First-principles data

According to HSE06 hybrid DFT, Se on the As site (site 1 of 3) in orthorhombic In<sub>8</sub>N<sub>3</sub>As<sub>5</sub> (Pmm2) (1-in-10 replacement) (remark: doubtful: it includes the strain energy of another functional's geometry) has a substitution energy of -0.79 eV.

At the MS-B86bl level, Ga substituting for Sn in SiSn (Pmna) (1 in 16) (remark: doubtful: it includes the strain energy of another functional's geometry) shows a substitution energy of -0.43 eV.